Calculations on oxygen vacancy near the a-HfO₂/a-Al₂O₃ interface (at a depth of 5.5 Å in amorphous HfO₂ from interface 1, 3-fold coordinated by Hf) with DFT-HSE06 (remark: one site in one model; a metastable level; not converged with the cell's size; this method missed its lab check; includes rebonding) yield a charge transition level above the a-HfO₂ VBM for +1 → 0, at the fixed geometry of the initial charge state of 5.60 eV, a structural relaxation energy after vertical charging, q = +1 to q = 0 of 1.45 eV, a charge transition level above the a-HfO₂ VBM for 0 → +1, at the fixed geometry of the initial charge state of 3.06 eV, a structural relaxation energy after vertical charging, q = 0 to q = +1 of 1.10 eV and a configuration-coordinate difference ΔQ between the +1 and 0 charge states of 26.2 amu^½ Å.